Crystal	Space group	Case	Method	Result
TaMn2B4	Immm	(010) surface, 7.8 Å film	DFT (PBEsol)	mean distance to the closest neighbouring atom 1.949 Å; distance between the top and bottom atomic planes of the slab 6.234 Å; shortest interatomic contact 1.751 Å
O6 Sn1 Sr2 Zr1	P21/c	(010)-oriented surface, t_film = 11.5 Å	HSE06 hybrid DFT	mean distance to the closest neighbouring atom 2.110 Å; distance between the top and bottom atomic planes of the slab 10.62 Å; shortest interatomic contact 1.914 Å
BeHgS2	R3m	(11-20) surface, 5.6 Å film	HSE06 hybrid DFT	mean distance to the closest neighbouring atom 2.147 Å; distance between the top and bottom atomic planes of the slab 4.381 Å; shortest interatomic contact 2.021 Å
vanadium(III) oxyfluoride (VOF)	P41212	(001)-oriented surface, t_film = 12.1 Å	HSE06 hybrid DFT	mean distance to the closest neighbouring atom 1.903 Å; distance between the top and bottom atomic planes of the slab 10.78 Å; shortest interatomic contact 1.787 Å
Au1 Nb1 Zr2	P4/mmm	(110)-oriented surface, t_film = 9.7 Å	r2SCAN meta-GGA	mean distance to the closest neighbouring atom 2.853 Å; distance between the top and bottom atomic planes of the slab 7.288 Å; shortest interatomic contact 2.818 Å
Hg1 Te2 Zn1	I-42d	(110)-oriented surface, t_film = 13.4 Å	HSE06 hybrid DFT	mean distance to the closest neighbouring atom 2.674 Å; distance between the top and bottom atomic planes of the slab 11.85 Å; shortest interatomic contact 2.594 Å
Y3Sb2S	P-3m1	(10-10) surface, 10.8 Å film	r2SCAN meta-GGA	mean distance to the closest neighbouring atom 2.849 Å; distance between the top and bottom atomic planes of the slab 10.09 Å; shortest interatomic contact 2.623 Å
Co2 Ni2 Ru3	R-3m	(0001)-oriented surface, t_film = 14.3 Å	r2SCAN meta-GGA	mean distance to the closest neighbouring atom 2.576 Å; distance between the top and bottom atomic planes of the slab 12.64 Å; shortest interatomic contact 2.557 Å
HfNbTi2C4	Cm	(010) surface, 7.8 Å film	r2SCAN meta-GGA	mean distance to the closest neighbouring atom 2.119 Å; distance between the top and bottom atomic planes of the slab 6.303 Å; shortest interatomic contact 2.043 Å
LaPt	Cmcm	(100) surface, 5.9 Å film	r2SCAN meta-GGA	mean distance to the closest neighbouring atom 2.880 Å; distance between the top and bottom atomic planes of the slab 3.789 Å; shortest interatomic contact 2.826 Å
Ba2 Pd1 Se1	R-3m	(11-20)-oriented surface, t_film = 6.8 Å	HSE06 hybrid DFT	mean distance to the closest neighbouring atom 3.203 Å; distance between the top and bottom atomic planes of the slab 4.497 Å; shortest interatomic contact 3.194 Å
Ca1 Cd1 Cs2 I6	P-3m1	(10-10)-oriented surface, t_film = 14.3 Å	HSE06 hybrid DFT	mean distance to the closest neighbouring atom 3.224 Å; distance between the top and bottom atomic planes of the slab 12.24 Å; shortest interatomic contact 2.952 Å
Ge2 Si2 Y3	C2/m	(001)-oriented surface, t_film = 20.0 Å	r2SCAN meta-GGA	mean distance to the closest neighbouring atom 2.636 Å; distance between the top and bottom atomic planes of the slab 18.27 Å; shortest interatomic contact 2.392 Å
Mo2 Re1 Se8 W1	Pm	freestanding sheet, 2 monolayers	r²SCAN+D3(BJ)	mean distance to the closest neighbouring atom 2.514 Å; separation of the outermost nuclei along the surface normal 9.777 Å; average interlayer distance d 6.461 Å
Pt2Au	I4/mmm	(100) surface, 8.4 Å film	DFT (PBEsol)	mean distance to the closest neighbouring atom 2.672 Å; distance between the top and bottom atomic planes of the slab 6.856 Å; shortest interatomic contact 2.613 Å
InAl3Sb4	R3m	(11-20) surface, 8.8 Å film	HSE06 hybrid DFT	mean distance to the closest neighbouring atom 2.677 Å; distance between the top and bottom atomic planes of the slab 7.668 Å; shortest interatomic contact 2.646 Å
Te1 Zr2	C2/m	(100)-oriented surface, t_film = 15.2 Å	r2SCAN meta-GGA	mean distance to the closest neighbouring atom 2.950 Å; distance between the top and bottom atomic planes of the slab 13.01 Å; shortest interatomic contact 2.890 Å
Ru2 Si4 Zr3	C2/m	(010)-oriented surface, t_film = 6.0 Å	r2SCAN meta-GGA	mean distance to the closest neighbouring atom 2.481 Å; distance between the top and bottom atomic planes of the slab 4.194 Å; shortest interatomic contact 2.270 Å
tetragonal triuranium silicide	-	(101)-oriented surface, t_film = 9.7 Å	r2SCAN meta-GGA	mean distance to the closest neighbouring atom 2.736 Å; distance between the top and bottom atomic planes of the slab 7.673 Å; shortest interatomic contact 2.601 Å
MnP-type nickel monosilicide	-	(001)-oriented surface, t_film = 8.3 Å	r2SCAN meta-GGA	mean distance to the closest neighbouring atom 2.260 Å; distance between the top and bottom atomic planes of the slab 7.036 Å; shortest interatomic contact 2.236 Å
Ag1 Al1 Hg2 Se4	I-42m	(100)-oriented surface, t_film = 6.0 Å	HSE06 hybrid DFT	mean distance to the closest neighbouring atom 2.432 Å; distance between the top and bottom atomic planes of the slab 6.563 Å; shortest interatomic contact 2.375 Å
tin monoarsenide (SnAs)	P63/mmc	(10-10)-oriented surface, t_film = 10.3 Å	r2SCAN meta-GGA	mean distance to the closest neighbouring atom 2.829 Å; distance between the top and bottom atomic planes of the slab 9.212 Å; shortest interatomic contact 2.780 Å
Be2 Se3 Zn1	Cc	(010)-oriented surface, t_film = 5.6 Å	HSE06 hybrid DFT	mean distance to the closest neighbouring atom 2.203 Å; distance between the top and bottom atomic planes of the slab 3.892 Å; shortest interatomic contact 2.137 Å
Ag1 F4 Pd1	P21/c	(001)-oriented surface, t_film = 11.2 Å	r2SCAN meta-GGA	mean distance to the closest neighbouring atom 2.008 Å; distance between the top and bottom atomic planes of the slab 9.975 Å; shortest interatomic contact 1.927 Å
Ga5 P2 Sb3	Imm2	(100)-oriented surface, t_film = 8.3 Å	HSE06 hybrid DFT	mean distance to the closest neighbouring atom 2.438 Å; distance between the top and bottom atomic planes of the slab 7.045 Å; shortest interatomic contact 2.324 Å
thulium manganite (TmMnO3)	Pnma	(001)-oriented surface, t_film = 5.2 Å	DFT (PBEsol)	mean distance to the closest neighbouring atom 1.943 Å; distance between the top and bottom atomic planes of the slab 4.274 Å; shortest interatomic contact 1.808 Å
Ta1 Ti2 Zn6	P6/mmm	(10-10)-oriented surface, t_film = 18.9 Å	r2SCAN meta-GGA	mean distance to the closest neighbouring atom 2.567 Å; distance between the top and bottom atomic planes of the slab 17.12 Å; shortest interatomic contact 2.411 Å
Nb1 Ni2 Pt6	C2/m	(100)-oriented surface, t_film = 22.0 Å	r2SCAN meta-GGA	mean distance to the closest neighbouring atom 2.633 Å; distance between the top and bottom atomic planes of the slab 20.92 Å; shortest interatomic contact 2.522 Å
Ba1 Nb2 O8 Zr1	P-3m1	(11-20)-oriented surface, t_film = 8.8 Å	r2SCAN meta-GGA	mean distance to the closest neighbouring atom 1.887 Å; distance between the top and bottom atomic planes of the slab 8.583 Å; shortest interatomic contact 1.740 Å
Sc3Cu	Pnma	(100) surface, 9.2 Å film	r2SCAN meta-GGA	mean distance to the closest neighbouring atom 2.599 Å; distance between the top and bottom atomic planes of the slab 8.372 Å; shortest interatomic contact 2.535 Å
Co4 Ru1 Si5	P4/mmm	(110)-oriented surface, t_film = 8.0 Å	DFT (PBEsol)	mean distance to the closest neighbouring atom 2.326 Å; distance between the top and bottom atomic planes of the slab 6.263 Å; shortest interatomic contact 2.251 Å
Fe1 Pt2	P63/mmc	(10-10)-oriented surface, t_film = 14.9 Å	r2SCAN meta-GGA	mean distance to the closest neighbouring atom 2.522 Å; distance between the top and bottom atomic planes of the slab 13.60 Å; shortest interatomic contact 2.407 Å